Formula, Space group, Functional, Remark, Mean electron effective mass [m_e]
AlLiMg2Se4, "Cm, No. 8", DFT-r2SCAN, -, 0.28
PbTlTeBr, "R3m, No. 160", MGGAC, -, 0.49
CuMgRbSe2, "Cmme, No. 67", DFT-PBEsol, doubtful, 0.32
KRbS, "F-43m, No. 216", DFT-PBEsol, -, 0.35
Rb3AuCl2, Immm, vdW-DF2, -, 0.68
CuYGeS4, I-4, DFT (LDA), -, 0.32
SnKSe3, "P-1, No. 2", DFT-PBEsol, -, 0.47
Al4N3P, "Cm, No. 8", DFT-r2SCAN, -, 0.28
Pb5Se4Te, "R-3m, No. 166", DFT-r2SCAN, doubtful, 0.16
Al2AgLiTe4, "I-4, No. 82", DFT-r2SCAN, -, 0.21
Sr2GeN2F2, "P-3m1, No. 164", DFT-PBEsol, -, 0.63
AgCaSb, "P6_3mc, No. 186", DFT-r2SCAN, -, 0.35
HfSe2Br2, C2/m, r²SCAN+D3(BJ), -, 0.54
AlGaSrTe2S2, "Pnc2, No. 30", mBEEF, -, 0.42
GaYI4, "C2/m, No. 12", rVV10, doubtful, 0.82
MoCaS4, "I4_1/a, No. 88", MS2, -, 0.92
TiNaRbO3, "Cmcm, No. 63", DFT-PBEsol, -, 1.55
TiSiO4, "I-4m2, No. 119", DFT-PBEsol, doubtful, 1.06
Ag3NaCl2I2, "C2, No. 5", DFT-PBEsol, -, 0.26
Bi2CdZn3P2N8, "P1, No. 1", vdW-DF-cx, -, 0.48
Sr2Sn, Fm-3m, DFT-r2SCAN, -, 0.53
GaAgGeSe4, "I-4, No. 82", r²SCAN+D3(BJ)-ATM, -, 0.18
Bi3Tl3Se2STe3, Cm, sX-LDA, -, 0.11
CdBe7S5Se3, P3m1, DFT-PBEsol, -, 0.50
AlNaFr2F6, "Fm-3m, No. 225", r²SCAN+D4+SOC, -, 0.41
Ti2HfO6, "Cm, No. 8", DFT-r2SCAN, doubtful, 1.78
TlSe-type InKS2, "I4/mcm, No. 140", DFT-HSE06, -, 0.29
Ta2CaSr3O9, "P-3m1, No. 164", OFR2, -, 0.64
ZrSc2CaO6, "R-3, No. 148", DFT-HSE06, -, 1.47
BiPTe2S, "P2/m, No. 10", HSE06+D3(BJ), doubtful: the gap is so narrow that the bands may be inverted, 0.09
TaAlBa2O6, "P4/mmm, No. 123", MS-PBEl, doubtful, 0.43
TiAgNaF6, "P312, No. 149", DFT (LDA), doubtful, 5.94